Simulation summary

crystal & space group & system & method & remark & result \\
\hline
wurtzite GaP & P63mc & Ga on P's site & r2SCAN with HSE06 band edges & - & unpaired-spin count for q = +1 1; unpaired-spin count for q = 0 0.00; unpaired-spin count for q = -1 1; unpaired-spin count for q = -2 0.00 \\
K2LiInAs2 & Cmce & Li_In center & r2SCAN+rVV10 with HSE06 band edges & further charges may be stable & unpaired-spin count for q = -1 1; unpaired-spin count for q = -2 0.00 \\
Sr2InTaO6 & C2/m & Sr_In center & r2SCAN with HSE06 band edges & - & unpaired-spin count for q = +1 0.00; unpaired-spin count for q = 0 1; unpaired-spin count for q = -1 0.00 \\
RbBiCr4O14 & P21/c & interstitial Cr & r2SCAN with HSE06 band edges & further charges may be stable & unpaired-spin count for q = +5 1; unpaired-spin count for q = +4 2; unpaired-spin count for q = +2 4 \\
Y2(CO3)3 & I2_13 & Li_i center & r2SCAN with HSE06 band edges & further charges may be stable & unpaired-spin count for q = +1 0.00; unpaired-spin count for q = 0 1 \\
CaZn2As2 & P-3m1 & Co on Zn's site & r2SCAN with HSE06 band edges & - & unpaired-spin count for q = 0 3; unpaired-spin count for q = -1 2 \\
ordered Hf0.75Ti0.25O2 & P-1 & Ti_i center & r2SCAN with HSE06 band edges & further charges may be stable & unpaired-spin count for q = +4 0.00; unpaired-spin count for q = +3 1; unpaired-spin count for q = +2 0.00 \\
ordered Ba0.8Sr0.2O & I4/m & N_O center, crystallographic site 2b, atomic coordinates (0, 0, 0.5) & r2SCAN with HSE06 band edges & - & unpaired-spin count for q = +3 2; unpaired-spin count for q = +1 0.00; unpaired-spin count for q = 0 1; unpaired-spin count for q = -1 0.00 \\